Calculated properties

1. Si–Si scission by aqueous N(CH3)4⁺/OH⁻ in Si(OH)3-SiH3 (Si cluster model), 1 M pre-complexed etchant, +3 explicit H2O, associative route: ωB97M-V/SMD//B3LYP-D4 (remark: this method missed its lab check) Gibbs free energy of the reactant complex relative to the separated reactants at 25 °C -21.8 kJ mol⁻¹, free energy of the Si–O bond-forming transition state TS1 relative to the isolated reactants at 25 °C 28.1 kJ mol⁻¹, Gibbs energy change from the separated reactants to the first intermediate (adduct) at 25 °C 3.8 kJ mol⁻¹, ΔG‡ of TS2 (Si–Si scission, 25 °C) measured from the separated reactants 3.8 kJ mol⁻¹, G_rel of intermediate 2 after bond scission and attachment of a new group to the center (25 °C, reference: separated reactants) -35.5 kJ mol⁻¹, Gibbs free energy of TS3 (H transfer) relative to the separated reactants at 25 °C -28.2 kJ mol⁻¹
2. gas-phase formation of MoHCl3 and SiH3SiH2Cl from MoCl4 and Si2H6 via ligand exchange: transition-state theory with Eckart tunneling on r2SCAN-D4//ωB97X-D3(BJ) (remark: not checked against measurements) log10(k_∞/cm³ molecule⁻¹ s⁻¹) at 100 °C -26.8, log10(k_∞/cm³ molecule⁻¹ s⁻¹) at 200 °C -24.1, log10(k_∞/cm³ molecule⁻¹ s⁻¹) at 300 °C -22.3, log10(k_∞/cm³ molecule⁻¹ s⁻¹) at 400 °C -21.0
3. Na2Si2O5 in the amorphous state, reaction Na-O + H2O → Na-OH + H-O of one molecule with one Na-O bond, averaged over 3 representative bonds: rev-vdW-DF2 on r2SCAN+rVV10 geometries (remark: the same calculation in r2SCAN+rVV10 missed its lab check on reaction energies; a learned potential made the glass; the search is unsure in glasses with a metal; many such bonds gave no path; at some sites the attacked bond doesn't fully break) reaction energy ΔE referenced to the isolated molecule and the bare glass, negative if favorable 0.50 eV
4. Σ75 (7-51)[11-2] symmetric tilt grain boundary in rock-salt TaC: DFT-r2SCAN (remark: not checked against measurements; a lower structure may exist; may depend on the cell's size) work of decohesion to relaxed, pristine free surfaces 4.09 J/m^2
5. the gas-phase ion-pair formation e⁻ + SnMe(OMe) → SnMe⁺ + OCH3⁻ + e⁻: ωB97M-V//ωB97X-D3(BJ) (remark: not checked against measurements) 0 K thermochemical threshold energy 8.57 eV
6. the reaction Rh(MeCp)(chd)* → Rh(chd)* + (MeCp)* on Rh(211), chd: 1,3-cyclohexadiene: harmonic transition-state theory on RPBE//rev-vdW-DF2 (remark: no saddle, as the path falls straight to the products) log10(k_f/s⁻¹) at 200 °C 13.0, log10(k_f/s⁻¹) at 300 °C 13.1, log10(k_f/s⁻¹) at 400 °C 13.1, log10 of the site-normalized backward rate constant in s⁻¹ at unit coverages, 300 °C -7.6, log10 of the reactive sticking coefficient at 300 °C -4.9
7. fluorinated m-ZrO2(-111) with 18.0 F/nm², reaction Zr* + 4 F* + 2 CH4(g) → Zr vacancy + ZrF2(CH3)2(g) + 2 HF(g) at a top Zr atom (originally bonded to already come out onto the surface, 6.4 Å from its site, and has 6 F), reconstructed surface, 1.33 nm² cell: ωB97M-V//r2SCAN+rVV10 (remark: r2SCAN+rVV10 missed its lab check on which materials etch; the surface has many rebuilt forms, and lower ones may exist; the surface is metastable, as it has a lower form) ΔE_rxn per atom removed (overall reaction) 7.30 eV
8. hydrogen-passivated Si0.5Ge0.5(100)-(2×1) surface with a single H on every dimer atom, reaction Ge-H* + SiH3Me → Ge-SiH2Me* + H2 (SiH3Me = methylsilane), lateral cell area: 1.22 nm²: r2SCAN+rVV10 (remark: not checked against measurements; one random arrangement of the alloy) final-state energy with products adsorbed, relative to reactants at infinite separation -0.35 eV, reaction energy including product desorption, relative to the separated reactants -0.33 eV, energy cost of desorbing the volatile by-product 0.02 eV
9. Al(CH3)2Cl(ads) on Mo(111): r2SCAN+rVV10//rev-vdW-DF2 (remark: the same calculation in rev-vdW-DF2 missed its lab check) adsorption energy, with more negative values meaning stronger binding -3.78 eV, E_form using solid Al and CH4, HCl and H2 gases as references -3.55 eV
10. tetragonal (P42/nmc) Hf0.5Zr0.5O2 with La on 3.12% of the cation sites and Ta on 3.12% of the cation sites, stress-free, one quasi-random Hf15Zr15LaTaO64 cell: r2SCAN+rVV10 V per cation 33.65 Å3
11. transition state of the gas-phase reaction Hf(CH3O)3Cp + Si(OH)(NH2)3 → Hf(OSi(NH2)3)(CH3O)2Cp + CH3OH, singlet path; second reactant: a molecular model of a silanol on nitride; surface modeled: silicon nitride: ωB97X-D3(BJ) absolute frequency of the imaginary mode 724 cm-1, q_Hirshfeld (first reactant fragment) 0.02 e
12. monoclinic zirconium oxide, point defect F_O, charge 0, spin 1/2, on the O site with 3 Zr at a mean 2.09 Å, about C1 symmetry, nucleus: Zr with 7 O at 2.08 to 2.27 Å, 3.25 Å from the atom with the most spin: r2SCAN on HSE06 geometries (remark: hardly checked against measurements for such a metal; the orbital term is left out, and may be large; the isotropic part lacks core polarization; in a test radical the isotropic part was over 25% off the all-electron value) ⁹¹Zr anisotropic hyperfine coupling constant b (A∥ = a + 2b) -5.54 MHz
13. bulk Ge (Fd-3m) containing Te_Ge defects at a site fraction of 1.85% (8.1×10²⁰ cm⁻³), neutral dopants in a periodic supercell, undoped r2SCAN lattice parameters, without SOC, CBM taken at L: LAK on r2SCAN geometries (remark: not checked against measurements; the sampled k-points may miss some valleys) Fermi level relative to the conduction band minimum of the undoped host at the same electron concentration with a jellium background 0.514 eV
14. baddeleyite-type hafnium dioxide, N_O–C_O pair, +3 charge state, on the oxygen site with 3 hafnium neighbors between 2.04 and 2.14 Å: DFT-r2SCAN (remark: such values missed their lab check, which had only other elements; the frozen core may make Hf's shifts 10 to 20% too large) Hf 4f initial-state CLS (binding-energy scale, perfect-crystal reference) of one atom at a distance of 2.2 Å from the defect centre 0.99 eV, Hf 4f initial-state CLS (binding-energy scale, perfect-crystal reference) of one atom at a distance of 2.6 Å from the defect centre 0.64 eV, Hf 4f initial-state CLS (binding-energy scale, perfect-crystal reference) of one atom at a distance of 3.0 Å from the defect centre 0.80 eV, Hf 4f initial-state CLS (binding-energy scale, perfect-crystal reference) of one atom at a distance of 3.1 Å from the defect centre 0.92 eV, Hf 4f initial-state CLS (binding-energy scale, perfect-crystal reference) of one atom at a distance of 3.5 Å from the defect centre 0.79 eV
15. tungsten silicide, surface step with line direction [1-10] on the (110) plane, C11b structure, unreconstructed, one layer high, from the vicinal (1 1 -1) surface with terraces 7.8 Å wide, second lowest-energy edge termination in PBEsol at midway chemical potentials, whose least coordinated atom is Si with 5 neighbours, stoichiometric, mean over the Si atoms with 9 neighbours within 3.13 Å: DFT-PBEsol displacement Δz from the ideal bulk site along the outward normal of the vicinal surface 0.10 Å, average relative bond-length change Δd/d_bulk 1.1 %
16. CuAu-ordered GaAlAs2 (P-4m2), interstitial Au, an ordered alloy, in the growth that favours it most, with chemical potentials relative to the elements of 0 eV for Au: r2SCAN with HSE06 band edges (remark: a lower state may be missing; the defect may not keep this charge in a larger cell; not checked against measurements) energy of formation for net charge +2 with the electron chemical potential at the VBM 1.83 eV
17. amorphous InGaZnO4 with no adsorbates or capping groups, etch step *ZnF + HF(g) → *ZnF-F + H (on 1 O) (HF splitting its H-F bond; once the site has reacted with 1 HF), at a site with one Zn that starts bonded to F at 1.96, O at 1.96, O at 1.98 and O at 2.04 Å, 1.16 nm² cell: r2SCAN+rVV10 (remark: not checked against measurements; an adsorbed atom ends beneath the surface; one patch of a glass that a learned potential made; other bonds change too; the reference surface relaxed to a lower form) energy of the same dissociation (from the separated reactants to its lowest product found, which may be bonded otherwise than in the equation) -1.40 eV
18. gas-phase dissociative electron attachment e⁻ + PH(NHMe)2 → PH(NHMe)⁻ + NHMe: r2SCAN-D4//ωB97X-D3(BJ) (remark: not checked against measurements) 0 K thermochemical threshold energy 2.29 eV
19. 4H-carborundum, H_i–C_Si pair, energetically preferred configuration in each charge state: DD-r2SCAN (remark: its two charges lie on unlike sites or axes; not checked against measurements) ε(0/+) − E_v 1.52 eV, pressure coefficient of the (+1/0) transition level relative to the valence band maximum 5 meV/GPa, ∂(E_CBM − ε(+1/0))/∂P -2 meV/GPa
20. a-SiOC (9 at.% C, H-free, Si42C10O64 supercell), one NH3 molecule, guest in the most stable position of one cell, its centre 2.19 Å from the nearest atom of the empty glass, nearest guest–host pair N–Si at 1.98 Å: rev-vdW-DF2 on r2SCAN+rVV10 geometries (remark: not checked against measurements; the glass is a bond-switching model; for the intact gas, which may also react with the glass) dissolution energy (referenced to the free gas, negative if favorable) -0.81 eV
21. SiH3CH3(ads) on Cu(111): RPBE//rev-vdW-DF2 (remark: the same calculation in rev-vdW-DF2 missed its lab check) adsorption energy, with more negative values meaning stronger binding 0.38 eV, formation energy referenced to gas-phase CH4, SiH4 and H2 0.70 eV
22. titanium-doped ZrO2, antipolar orthorhombic phase (Pbca), dopant concentration 6.25% of cation sites, epitaxial constraint: polar phase (111), biaxial strain +1%, orientation of lowest energy for this phase, 1 SQS, Zr30Ti2O64: r2SCAN+rVV10 (remark: not checked against measurements) relative energy with respect to the ferroelectric Pca2_1 film -0.2 meV per formula unit
23. AlN:Ca,Ti (12.5 and 12.5 cat%, respectively), layered hexagonal structure with the layers fixed flat, relaxed lattice parameters and positions (zero stress), one Al36Ca6Ti6N48 SQS, no configurational averaging: HSE06 on r2SCAN+rVV10 geometries (remark: this method missed its lab check) computed band-gap energy (counting any defect levels) 2.01 eV
24. superlattice of alternating (111) layers of perovskite SrTiO3 and LaAlO3, alternating 3 and 1 cation layers, stress-free, space group P1, pseudocubic axes with a ≤ b ≤ c: r2SCAN+rVV10 (remark: not checked against measurements; omits the quantum motion that keeps real SrTiO3 non-polar) average polar displacement of Ti along a 0.024 Å, polar displacement parallel to b averaged over titanium sites 0.022 Å, avg. Ti polar shift ∥ c 0.022 Å
25. amorphous SiO2 with 4.1 OH per nm², diethyl disulfide adsorbed, 1.45 nm² cell, gas at 10 Pa: transition-state theory on r2SCAN+rVV10 (remark: not checked against measurements; one patch of a glass that a learned potential made; the slab has a lower form) log10 θ_eq of the intact molecule at 250 °C, neglecting reactions -3.7
26. B1 magnesium monoxide, V_O–N_O pair, net charge -1 e: DFT-r2SCAN (remark: leaves out electrons in basins with no nucleus) O Bader charge averaged over 2 atoms located 3.9 Å from the center of the defect -1.69 e, Bader charge of one O atom 4.5 Å from the defect center -1.69 e
27. amorphous Al2O3 film on ZnO(11-20), Zn atom (bonded to 4 O at 1.97 to 1.98 Å; 5.6 Å into the ZnO from the interface) in a stack: r2SCAN ΔSCF on HSE06 geometries (remark: atoms' shifts narrowly missed their lab check; one small model of the interface) Zn 2p core-electron binding energy shift (ΔCEBE), with the ZnO interior average set to zero 0.00 eV
28. dissociation of adsorbed AlH2(CH2CHCH2) into adsorbed AlH(CH2CHCH2) and H on the Al/Ir-terminated IrAl(110) surface: r2SCAN+rVV10//rev-vdW-DF2 (remark: the same calculation in rev-vdW-DF2 missed its lab check; a bond is so stretched that an adsorbate may be little more than its pieces) forward activation barrier from the adsorbed reactant 0.14 eV
29. polar orthorhombic (Pca21) Hf0.5Zr0.5O2 with Ce on 12.5% of the cation sites, stress-free, one quasi-random Hf14Zr14Ce4O64 cell: DFT-HSE06 (remark: not checked against measurements) mean high-frequency relative permittivity 4.68
30. bulk Si (Fd-3m) containing Sb_Si defects at a site fraction of 0.463% (2.3×10²⁰ cm⁻³), periodically doped with neutral impurities, r2SCAN cell parameters from before doping, excluding SOC: DFT-r2SCAN (remark: not checked against measurements) electron–dopant scattering potential (rms matrix element × cell volume) for states 0.39 Å⁻¹ apart and 0.00 eV from the band edge 16 eV Å³
31. interstitial chlorine in amorphous indium gallium zinc oxide (In:Ga:Zn = 1:2:1), site where it relaxes to chloride at q = -1, with Cl–Zn bonds of 2.27 and 2.67 Å, Fermi level at the CBM, referenced to ½Cl2: HISS (remark: a learned potential made the glass; not checked against measurements; one site in one model) formation energy of the defect in the -1 charge state -1.14 eV
32. SiFI2(a) → SiFI(a) + I(a) on the Si-terminated (10-12) face of TaSi2: harmonic transition-state theory on RPBE//rev-vdW-DF2 (remark: the surface itself rearranges) log10 of the site-normalized backward rate constant in s⁻¹ at unit coverages, 300 °C 10.9